Calculated properties

| Crystal | System | Method | Remark | Result |
|---|---|---|---|---|
| gaseous VOCl | name: chlorooxovanadium | ωB97M-V//ωB97X-D3(BJ) | - | multiplicity of the most stable spin state 3 |
| gaseous RuCl⁺ | cation of: ruthenium monochloride | ωB97M-V//ωB97X-D3(BJ) | - | multiplicity of the most stable spin state 5 |
| gaseous O | - | ωB97M-V//ωB97X-D3(BJ) | - | lowest-energy spin multiplicity 3 |
| gaseous MnI | - | ωB97M-V//PBE0-D3(BJ) | - | multiplicity (2S + 1) of the ground state 7 |
| gaseous Ru(C4H6)(CO)2⁺ | cation of: (butadiene)dicarbonylruthenium | ωB97M-V//ωB97X-D3(BJ) | - | multiplicity of the most stable spin state 2 |
| gaseous TiCpH⁺ | cation of: (cyclopentadienyl)hydridotitanium | ωB97M-V//ωB97X-D3(BJ) | - | multiplicity of the most stable spin state 2 |
| gaseous Ru(CO)4(PH3) | - | ωB97M-V//PBE0-D3(BJ) | - | multiplicity (2S + 1) of the ground state 1 |
| gaseous Cr(acac)3 | acac: acetylacetonato | ωB97M-V//PBE0-D3(BJ) | - | multiplicity (2S + 1) of the ground state 4 |
| gaseous HfCp2F⁺ | cation of: bis(cyclopentadienyl)fluorohafnium | ωB97M-V//ωB97X-D3(BJ) | - | multiplicity of the most stable spin state 1 |
| gaseous Sn(hfac)2 | hfac: hexafluoroacetylacetonato | ωB97M-V//PBE0-D3(BJ) | - | multiplicity (2S + 1) of the ground state 1 |
| gaseous MoMeCl3⁻ | anion of: trichloro(methyl)molybdenum | ωB97M-V//ωB97X-D3(BJ) | - | multiplicity of the most stable spin state 4 |
| gaseous AsClBr⁻ | anion of: bromochloroarsenic | ωB97M-V//ωB97X-D3(BJ) | a ground state's spin is unsure | multiplicity of the most stable spin state 1 |
| gaseous InH2 | - | ωB97M-V//PBE0-D3(BJ) | - | multiplicity (2S + 1) of the ground state 2 |
| gaseous Ga(Me-amd) | Me-amd: N,N'-dimethylacetamidinato | ωB97M-V//PBE0-D3(BJ) | - | multiplicity (2S + 1) of the ground state 1 |
| gaseous Cu(NH3)⁻ | anion of: amminecopper | ωB97M-V//ωB97X-D3(BJ) | the ion is at best metastable | multiplicity of the most stable spin state 1 |
| gaseous ZrMeF2⁺ | cation of: difluoro(methyl)zirconium | ωB97M-V//ωB97X-D3(BJ) | - | multiplicity of the most stable spin state 1 |